formula  symmetry  case  theory  calculated Eg [eV]  measured
YNi3Ga2  Cmmm  -  HISS  0.0  -
Ga2 In3 P2 Sb3  C2  +1.6% biaxial strain in the (010) plane  GW (G₀W₀@HSE06)  0.8  -
In3 S1  R-3m  on the lattice of In3Se  HSE06  0.0  -
Hf1 S1 Se1  P2₁/m  -  GW (G₀W₀@r2SCAN)  1.7  -
Ga1 Pd1 Rh2  I4/mmm  -  optB88-vdW  0.0  -
CH₄ (methane)  C2/c  at 6 GPa  HSE06+D3  9.9  -
Cs1 Cu1 K4 O2 Se1  P4/mmm  +1.5% uniaxial strain along [001]  HISS  3.1  -
KRb2BP2  I4/mmm  -  r2SCAN  1.5  -
TiIr  Cmmm  -  r2SCAN+rVV10  0.0  TiIr (phase not stated): band gap 0 eV (a metal, no gap)
Al1 As1 Ga1 In2 P3  Cm  -  PBE0  2.5  -
Hf1 Nb1 Te6 Zr1  P3m1  -0.8% biaxial strain in the (0001) plane  HSE03  0.0  -
Ag1 Au1 Cu2 Sn2  I4mm  +5.4% shear strain between [110] and [001]  PBEsol+D3  0.0  -